First-principles data

When CdMg3Po4 in No. 215 is calculated with r²SCAN+rVV10, the formation energy is -0.6 eV per atom. When WAlZnCuN4 in No. 82 is calculated with HSE06, the calculated band gap is 2.3 eV. When Sc4O3 in No. 139 (no spin) is calculated with r²SCAN, the density is 4.22 g/cm³ and the states at Fermi level is 0.634 per eV per atom. We ran phonons at Γ and the response to a field (r²SCAN+rVV10) on InTlSe2 in No. 140 and found that its static permittivity, as AMSET was given it is 29.1 and its polar phonon's effective energy is 12 meV. We ran r²SCAN+rVV10 on NdTlTe2 in No. 166 and found that its shear modulus is 20 GPa and its Young's modulus is 51 GPa. We ran r²SCAN+rVV10 on a (2 0 1)-oriented SbTe4 surface in No. 11 and found that its surface energy is 0.3 J/m². When KBC5 in P-6m2 is calculated with G0W0 from r²SCAN, the calculated least direct gap by G0W0 with spin-orbit coupling is 0.92 eV and the calculated excess of the least direct gap over the band gap by G0W0 with spin-orbit coupling is 0.07 eV. We ran AMSET without the carriers' screening of phonons (r²SCAN's bands fitted to HSE06's, with spin-orbit coupling) on InPdZrLi in No. 216 (temperature: 600, bands: hse06, carriers: holes, doping: 19) and found that its Seebeck coefficient with 10¹⁹ holes per cm³ at 600 K by AMSET is 520 μV/K, its peak power factor with holes at 600 K by AMSET is 93.4 μW/(cm K²), its peak power factor with holes at 600 K by AMSET along the best axis is 93.4 μW/(cm K²), its ratio of the best axis's peak power factor with holes at 600 K by AMSET to the worst axis's at that doping is 1.0 and its peak figure of merit with holes at 600 K for an assumed lattice is 2.32. When K5O in No. 59 is calculated with r²SCAN, for the best-conducting or the mean polarisation, the energy of the lowest plasmon for the best-conducting or the mean polarisation is 2.93 eV. When a (2 1 0)-oriented Cr4AlLiO8 surface in No. 216 is calculated with r²SCAN+U (remark: may be polar), the surface energy is 1.8 J/m². When AlBeBS4 in No. 82 is calculated with r²SCAN, of the electrons alone, at long wavelengths, the birefringence is 0.023 and the refractive index is 2.264. When Ga2La2Te in No. 166 is calculated with r²SCAN+rVV10, the density is 6.51 g/cm³, the energy above competing phases is -52 meV/atom, the cohesive energy is 4.68 eV/atom and the states at Fermi level is 0.23 per eV per atom. When Si14CP12H4 in No. 8 is calculated with r²SCAN, the static dielectric constant is 8. We ran r²SCAN+U on MoWO4 in No. 65 and found that its density is 8.08 g/cm³ and its energy above competing phases is -52 meV/atom. We ran r²SCAN+D4 on Li4Ag2Te3 in P-3m1 and found that its density is 4.91 g/cm³ and its energy above competing phases is 23 meV/atom. We ran r²SCAN on Ti3Sm4O12 in No. 148 and found that its bulk modulus is 178 GPa. When FeOBr in No. 59 is calculated with r²SCAN+U, the net magnetic moment is 0.0 μB per atom. When Sb2Te5 in R-3m is calculated with vdW-DF-cx, the volume is 30 Å³ per atom. When a (0 0 1)-oriented K6O surface in No. 139 is calculated with r²SCAN, the work function is 2.1 eV. When SrMn(CO3)2 in R-3c is calculated with r²SCAN+U, the density is 3.58 g/cm³ and the energy above competing phases is 21 meV/atom. We ran r²SCAN+U on NiRb5O4 in No. 61 and found that its density is 4.11 g/cm³ and its energy above competing phases is 40 meV/atom. We ran r²SCAN on a (2 0 -1)-oriented Fr2GeO3 surface in No. 12 and found that its surface energy is 0.3 J/m². We ran r²SCAN+rVV10 on Al2CS in No. 164 (temperature: 300) and found that its lattice thermal conductivity in its best direction at 300 K by the Boltzmann equation in r2SCAN is 109.34 W/(m K), its mean lattice thermal conductivity with one isotope of each element at 300 K by the Boltzmann equation in r2SCAN is 75.23 W/(m K), its share of the heat-carrying phonons' scattering that is by four-phonon collisions at 300 K by the Boltzmann equation in r2SCAN is 3.1 %, its free path beyond which half of the heat is carried at 300 K by the Boltzmann equation in r2SCAN is 363.6 nm, its lattice thermal conductivity along a at 300 K by the Boltzmann equation in r2SCAN is 109.34 W/(m K) and its lattice thermal conductivity along b at 300 K by the Boltzmann equation in r2SCAN is 109.34 W/(m K). When Hf2PrF11 in No. 72 is calculated with HSE06 (remark: 4f levels left out), the calculated band gap is 8.9 eV.